## pristine Mo(110) compared with an amorphous Si3N4 surface carrying 4.3 NH2 and 4.3 NH groups per nm², initial uptake of bis(tert-butylimido)bis(dimethylamido)molybdenum after the inhibitor ethanol (100 Pa; a layer with a one-molecule gap in each cell wherever it stays), precursor partial pressure 10 Pa
transition-state theory on rev-vdW-DF2//r2SCAN+rVV10 (no better than guessing on published processes) results
remark: this method missed its lab check on sticking probabilities; first steps on ideal surfaces, not a film's selectivity; one patch of a glass that a learned potential made; the slab has a lower form; this approach missed its lab check on selectivity; uptake on Mo(110) is rough; uptake on Si3N4 is rough
log10 of the ratio of the uptake rate on Mo(110) to that on Si3N4 at 150 °C: -26.1
log10 of the ratio of the uptake rate on Mo(110) to that on Si3N4 at 250 °C: -21.6
log10 of the ratio of the uptake rate on Mo(110) to that on Si3N4 at 350 °C: -18.7

## monoclinic hafnium oxide (space group P21/c, monoclinic), pair made of interstitial Cu and a Si atom occupying a Hf lattice site, charge state +1, C1 symmetry
HSE06 at r2SCAN's lattice results
remark: the structure may be metastable in r2SCAN
d_min(Si–O) at the defect: 1.662 Å

## gas-phase reaction In(OH)2 → In(OH) + OH
a collision-limit estimate on ωB97M(2)//PBE0-D3(BJ) results
remark: not checked against measurements
common logarithm of an upper bound on the high-pressure-limit rate constant in s⁻¹ at 200 °C: -2.3
common logarithm of an upper bound on the high-pressure-limit rate constant in s⁻¹ at 300 °C: 1.0
common logarithm of an upper bound on the high-pressure-limit rate constant in s⁻¹ at 400 °C: 3.3

## Mg+Si co-substituted rocksalt GaN (cation-site fractions: 12.5% Mg, 12.5% Si), σ = 0, single SQS configuration, Ga36Mg6Si6N48
HSE06 on r2SCAN+rVV10 geometries results
remark: the same calculation in r2SCAN+rVV10 missed its lab check
E − E_wz: 765.8 meV per formula unit

## beta-silicon nitride (space group P63/m, hexagonal), Si interstitial, overall spin moment 0 μB when the defect charge is +2, 1 μB when it is +1
HISS results
configuration-coordinate difference ΔQ between the q = +2 and q = +1 equilibrium geometries: 2.68 amu^½ Å
maximum atomic displacement between charge states +2 and +1: 0.42 Å

## amorphous InGaZnO4 of low density (4.75 g/cm³), O atom (bonded to 2 Ga and 1 Zn at 1.85 to 2.11 Å), defect-free, quenched sample 2
LAK on r2SCAN geometries results
remark: such values missed their lab check; a learned potential made the glass
C_Q(¹⁷O): 4.86 MHz

## molybdenum disilicide (space group I4/mmm, tetragonal), unsupported (001) film with a thickness of 1.17 nm, made, 9-atomic-layer slab, Si-terminated on both sides, unrelaxed spacing of 1.29 Å to the subsurface Mo layer, ordered F adlayer of 9.7 atoms/nm² on the top surface
DFT-r2SCAN results
DOS(E_F) normalised by the number of atoms in the conductor: 0.241 states/(eV atom)

## first intermediate in the aqueous cleavage of the In-O bond of In(OH)2(H2O)-OIn(OH)2(H2O) (a cluster model of In2O3) by H2O2 (keeping its O-O bond), 3 further explicit waters, etchant at 1 mol/L, a path on which the metal first binds the new group; at this point: with the bond whole and a new group other than water on the metal
ωB97M-V/SMD//B3LYP-D4 results
In–O(leaving group) Wiberg bond index: 0.37
q_IAO(central In): 1.57 e
partial charge on the leaving oxygen from intrinsic atomic orbital analysis: -0.90 e

## reaction NH2* + O* → NH* + OH* on the Co/Si-terminated CoSi2(110) surface
harmonic transition-state theory on optB88-vdW//rev-vdW-DF2 results
remark: the same calculation in rev-vdW-DF2 missed its lab check on barriers
200 °C forward rate constant per site at unit coverages, log10(k/s⁻¹): 6.5
300 °C forward rate constant per site at unit coverages, log10(k/s⁻¹): 7.6
400 °C forward rate constant per site at unit coverages, log10(k/s⁻¹): 8.3
log10 of the reverse rate constant in s⁻¹ at 300 °C, per site at unit coverages: 12.6

## bare (0001) surface of α-Al2O3, reaction Al(acac)* + Hacac(g) → Al(acac)2* + H* (on O) at a top Al atom (originally bonded to 3 O), in-plane supercell area: 1.37 nm2
r2SCAN+rVV10 results
remark: not checked against measurements; a state may be metastable; crowded by its periodic images
ΔE_rxn for the ligand-uptake step: -2.62 eV

## amorphous oxide with a metal composition of In:Ga:Zn = 1:3:6, Ga atom (neighbours O at 1.82, 1.83, 1.91 and 2.21 Å; nearest metal Zn at 3.02 Å; 1.85 Å from the defect) at an O vacancy (charge +1; the missing O was bonded to 1 Ga and 2 Zn; nearest metals Zn at 1.8 Å, Ga at 1.8 Å, Ga at 2.8 Å, Zn at 2.9 Å and Zn at 3.4 Å)
LAK on r2SCAN geometries results
remark: not checked against measurements; a learned potential made the glass; it may ionize in a larger cell; the isotropic part lacks core polarization; this form is never the stable one in HSE06
isotropic component of the ⁶⁹Ga hyperfine coupling tensor: 827 MHz
smallest-magnitude ⁶⁹Ga A-tensor principal value: 787 MHz
intermediate-magnitude principal component of the gallium-69 hyperfine interaction: 789 MHz
largest-magnitude principal value of the ⁶⁹Ga hyperfine tensor: 903 MHz

## La,Si-codoped polar orthorhombic (Pca2_1) ZrO2 with La on 6.25% and Si on 3.12% of the cation sites and compensating vacancies on 1.56% of the O sites, 0 GPa, one Zr29La2SiO63 quasirandom supercell, spatially uniform +P to −P switching, tetragonal pathway
r2SCAN+rVV10 results
remark: this method missed its lab check; probably an upper bound; real films switch at far lower fields
E_c (intrinsic, max. path slope, forward): 9.5 MV/cm
E_c,int from the path's maximum slope, backward direction: 7.2 MV/cm